Sn2Ti5Zr (I4/mmm)
functional: HISS
remark: doubtful: the cell and its end members may not have kept one structure
energy of mixing from Ti3Sn and Zr3Sn in the Pm-3m structure: 30.12 meV/atom

Zr2TiSn (P4/mmm)
functional: r2SCAN
remark: doubtful: the cell and its end members may not have kept one structure
energy of mixing from Ti3Sn and Zr3Sn in the Pm-3m structure: 20.41 meV/atom